First-principles data

Compound; Symmetry; System; Functional; Remark; Maximum zone-center phonon frequency (no LO-TO splitting) [cm^-1]
Fe3Si; Pm-3m; on the lattice of Fe3Ge; r²SCAN; without LO-TO splitting; 320